Simulation summary

Calculations on ScNbMnFe intermetallic (P42/mmc, no. 131) (biaxially strained by +1.5% in the (001) plane) with DFT-PBEsol yield an a of 4.377 Å, a lattice constant c of 6.008 Å, a crystallographic density Dx of 7.173 g/cc, an avg. NN distance rNN of 2.655 Å, a d_min(Mn–first shell) of 2.655 Å and a maximum distance from Mn to its first-shell neighbors of 2.655 Å.

Calculations on AgSbSe (Pnma, no. 62) (uniaxially strained by -0.8% along [001]) with B3LYP (remark: doubtful: the run may have ended in a false, metastable or unconverged electronic or spin state) yield a calculated Eg (direct) of 0.261 eV.